Sn replacing Si at a (011) twin boundary in NiSi (MnP-type), 1.51 solutes per nm² of boundary | DFT-r2SCAN (remark: not checked against measurements) | ΔE_seg, most stable site, referenced to the like site in bulk NiSi (negative for binding): -0.15 eV